Ag1 O1 Te1 Y1 (P4/nmm, no. 129) / DFT-HSE06 / computed Eg^dir 2.17 eV / computed band gap with SOC 1.92 eV
Ba12 Bi9 Lu5 O42 (I4/m, no. 87) / r²SCANh / mean atomic volume 15.6 A^3/atom
monoclinic manganese metavanadate, (111)-oriented surface / r²SCAN+U / surface energy σ 0.72 J/m²
In2 S5 Zn2 (Cm, no. 8), spin polarization neglected / r²SCAN+rVV10 / formation energy from the elements -0.85 eV per atom
BeWO₄ (beryllium tungstate) (F4̄3m, no. 216) / DFT-r2SCAN / magnetic moment 0.00 μ_B/atom
B1 Mn1 O5 Y1 (Pmmn, no. 59) / r²SCAN+U / formation energy from the elements -2.62 eV per atom
Ni1 O9 P2 Ti1 Zn1 (Pnma, no. 62) / r²SCAN+U / density ρ 3.84 g/cm^3 / decomposition energy ΔEd (compound minus competing phases) 44 meV per atom
RbLiMnTe2 (I-4m2) / r²SCAN+rVV10 / magnetic moment 0.00 μ_B/atom
Ba2 Ni1 O6 Th1 (P6₃/mmc, no. 194) / DFT-r2SCAN / mean atomic volume 15.3 A^3/atom
HfCu23Al8 (Fm-3m) / DFT-r2SCAN / mean atomic volume 12.5 A^3/atom
CaSO₄ (calcium sulfate) (Cm, no. 8) / DFT-r2SCAN / formation energy from the elements -2.23 eV per atom [lab value: CaSO4 (alpha soluble): formation enthalpy -1425.2 kJ/mol]
Bi1 Cu1 K2 (Cmcm, no. 63), (100)-oriented surface / r²SCAN+rVV10 / surface energy σ 0.28 J/m²
LiAlTe₂ (lithium aluminum telluride) (Pna2₁, no. 33) / DFT-HSE06 / magnetic moment 0.00 μ_B/atom
FeCr3Te6 (P-31c) / DFT-r2SCAN / formation energy from the elements -0.36 eV per atom
Cr1 Mn1 O6 Ru1 (P4₂nm, no. 102) / r²SCAN+U / density ρ 5.66 g/cm^3 / decomposition energy ΔEd (compound minus competing phases) 3 meV per atom / DOS at the Fermi level 0.19 per eV per atom
B3 H1 O5 (P2₁, no. 4) / a learned potential, on a structure that the potential relaxed and DFT didn't / volume after relaxation with a machine-learning interatomic potential instead of DFT 6.69 A^3/atom / E_f (MLIP energy and geometry, not DFT-relaxed) -2.367 eV per atom / ML-potential decomposition energy (negative if stable, structure relaxed by the potential and not by DFT) 69 meV per atom